DFT results

Task: estimate the PBEsol result for Ni3Pt (space group No. 139).
Answer: density 13.24 g/cm³, mean distance to the nearest neighbour 2.543 Å, lattice constant a 3.600 Å, lattice constant c 7.185 Å and mean distance from Ni to its 12 nearest neighbours 2.544 Å